| Crystal | Space group | Case | Theory | Remark | Result | measured |
|---|---|---|---|---|---|---|
| NbAlN | P4/nmm, tetragonal | - | PBEsol | - | formation enthalpy -0.67 eV/atom | - |
| Cu2MgSnSTe3 | Cm, monoclinic | - | HSE06 | - | computed smallest direct gap 0.961 eV | - |
| GaAl4As2Sb3 | I-4m2, tetragonal | - | PET-OMat-S+D3(BJ) (machine-learned potential) | - | minimum optical phonon frequency ω_min at the Γ point (imaginary modes negative) 50.85 cm^-1 | - |
| Ta2CrFe | P42/mmc, tetragonal | - | PBEsol+SOC | - | density of states N(E) averaged over approximately E_F ± 0.4 eV 0.788 states/eV per atom; largest on-site spin moment 0.498 μB; max. abs. orbital moment on a single atom 0.018 μB | - |
| InTlBr6 | R-3, rhombohedral | - | LDA | - | bulk modulus B 39 GPa | - |
| SbSc3Se6 | P21/m, monoclinic | - | PET-OMat-S+D3(BJ) (machine-learned potential) | - | formation enthalpy -1.32 eV/atom | - |
| Cs2NaCrI6 | P-3m1, trigonal | - | HSE06 | - | largest on-site spin moment 3.233 μB | - |
| Hf7P3 | P63mc, hexagonal | - | PET-OMat-S (machine-learned potential) | - | elastic tensor component C44 44.50 GPa; ν_VRH 0.381; polycrystalline longitudinal elastic wave velocity v_l 3.903 km/s; polycrystalline shear wave velocity 1.713 km/s; elastic Debye temperature θ_D 216.9 K | - |
| ZnTe | - | strained +3.38% in shear between [110] and [001] | HSE06 | - | computed VBM–CBM gap 2.03 eV | unstrained ZnTe (F-43m): band gap = 2.26 eV (298 K) |
| SrGaTaSe5 | C2/c | - | PBEsol | without LO-TO splitting | highest-frequency Γ mode without LO–TO splitting 292 cm^-1 | - |
| SNF3 | Pnma | at 4 GPa | r2SCAN+D3(BJ) | doubtful: two programs disagree under rev-vdW-DF2 | V/N 12.0 Å³/atom | - |
| In4PAs2Sb | P-4m2 | - | LDA | doubtful: it includes the strain energy of another functional's geometry | formation enthalpy -0.16 eV/atom | - |